{"compound": "Ti23SbAl8C16", "space_group": "P3m1", "method": "r2SCAN meta-GGA", "average DOS within approximately ±0.4 eV of the Fermi level [states/eV per atom]": 0.315}
{"compound": "Ba2MoO4", "space_group": "I4/mmm", "system": "neutral B_i defect, periodic cell with 35 atoms", "method": "DFT (PBEsol)", "average DOS within approximately ±0.4 eV of the Fermi level [states/eV per atom]": 0.355}
{"compound": "Hf4Co7Ge6", "space_group": "Im-3m", "system": "Pt_Ge defect, site fraction 1/12", "method": "DFT-LDA", "average DOS within approximately ±0.4 eV of the Fermi level [states/eV per atom]": 0.525}
{"compound": "YTa7Se4", "space_group": "Imm2", "system": "distant dopant pair", "method": "HSE06+D3(BJ)", "average DOS within approximately ±0.4 eV of the Fermi level [states/eV per atom]": 0.323}
{"compound": "Ba6RhPd2Au", "space_group": "R3", "system": "neutral N_i defect, periodic cell with 30 atoms", "method": "v2-sregTM", "average DOS within approximately ±0.4 eV of the Fermi level [states/eV per atom]": 0.598}
{"compound": "Ti3In", "space_group": "Pm-3m", "system": "Au_In defect, site fraction 1/8", "method": "r2SCAN+SOC", "average DOS within approximately ±0.4 eV of the Fermi level [states/eV per atom]": 1.223}
{"compound": "V2Mo", "space_group": "Fd-3m", "system": "neutral V-on-Mo antisite, 24-atom cell", "method": "r2SCAN meta-GGA", "average DOS within approximately ±0.4 eV of the Fermi level [states/eV per atom]": 0.652}
{"compound": "VNi", "space_group": "Pnma", "system": "Ti_V defect (10-fold site), site fraction 1/16", "method": "r2SCAN+SOC", "average DOS within approximately ±0.4 eV of the Fermi level [states/eV per atom]": 0.944}
{"compound": "Zr2V3Pt", "space_group": "P63/mmc", "system": "neutral Vac_V defect, periodic cell with 36 atoms", "method": "DFT (PBEsol)", "average DOS within approximately ±0.4 eV of the Fermi level [states/eV per atom]": 1.069}
{"compound": "V3Co", "space_group": "Pm-3n", "system": "Au substituting for Co, 1 in 8", "method": "vdW-DF3-opt2", "average DOS within approximately ±0.4 eV of the Fermi level [states/eV per atom]": 1.167}
{"compound": "Cr4GeC2As", "space_group": "P-6m2", "system": "P substituting for C, 1 in 8", "method": "HSE06 hybrid DFT", "average DOS within approximately ±0.4 eV of the Fermi level [states/eV per atom]": 0.231, "spin polarization near EF [%]": 7.27, "highest spin magnetic moment among all atomic sites [μB]": 2.860}
{"compound": "Co2Al5", "space_group": "P63/mmc", "system": "In substituting for Al (next to 10 Al and 3 Co), 1 in 20", "method": "r2SCAN+rVV10", "average DOS within approximately ±0.4 eV of the Fermi level [states/eV per atom]": 0.266}